Q: What does PBE0 give for C on Al's site next to Ga on Al's site in α-Al2O3 in R-3c?
A: The metastable ε(1+/0) − E_v is 5.16 eV.

Q: What does DFT (r2SCAN) give for the (101) surface of YbOs2Si2 in I4/mmm (ending in Yb over Os)?
A: The work function is 3.00 eV.